Computed values

| crystal | space group | case | theory | result |
|---|---|---|---|---|
| Ca4Po3Te | Pm-3m | +2.4% biaxial strain in the (001) plane | DFT-PBEsol | lowest zone-center optical phonon frequency (negative if imaginary) 38.19 cm^-1; mean electronic dielectric constant ε_∞ 7.555; mean long-wavelength refractive index 2.749 |
| Sc3Zr | P4/mmm | - | DFT-PBEsol | bulk resistivity at room temperature 63.8 uOhm cm |